First-principles data

K₂O₃Ti (space group Imm2, orthorhombic); DFT-PBEsol; bulk modulus 61 GPa
YSc3Cu4Si4 (space group C2/m); DFT-PBEsol; bulk modulus 111 GPa
AlGa₃S₄Te₂ (space group Cm, monoclinic); PET-OMAD-S (machine-learned potential); bulk modulus 27 GPa
Rb3InI4 (space group Cmmm); DFT-PBEsol; bulk modulus 13 GPa
TaMoC2 (space group P-6); PET-MAD-S 1.6 (machine-learned potential); bulk modulus 285 GPa
PtS₆Se₂Sn₃ (space group P3m1, trigonal); rVV10; bulk modulus 39 GPa
Pb2Sn2S3Se (space group Cm); DFT-PBEsol; bulk modulus 58 GPa
HgSTe₄Zn₄ (space group R3m, rhombohedral); Stillinger-Weber (force field); bulk modulus 60 GPa
Fe₂WZr (space group P4/mmm, tetragonal); DFT-PBEsol; bulk modulus 210 GPa
AlGaTiV (space group Pmmm, orthorhombic); DFT-PBEsol; bulk modulus 141 GPa
CsI₅In₂K₂ (space group C2/m, monoclinic); PET-MAD-S 1.6 (machine-learned potential); bulk modulus 11 GPa
SrPdSi3 (space group I4mm); PET-OMAD-S (machine-learned potential); bulk modulus 90 GPa